Calculated properties

tetragonal Si<sub>2</sub>BAs [I-42d] was studied in DFT (r2SCAN) (remark: without LO-TO splitting), where its ω<sub>max</sub>(Γ) equals 752 cm⁻¹.